Simulation summary

With r²SCAN+rVV10, we obtain for the etch step (*Si)3SiF + HCl(g) → (*Si)2SiClF + *SiH (HCl breaking the Si-Si back bond) on Si(111), with one H on each top Si atom (1.15 nm² cell) a bond length of the newly formed Si–Cl bond in the product state of 2.08 Å and a bond length of the newly formed Si–H bond in the product state of 1.50 Å.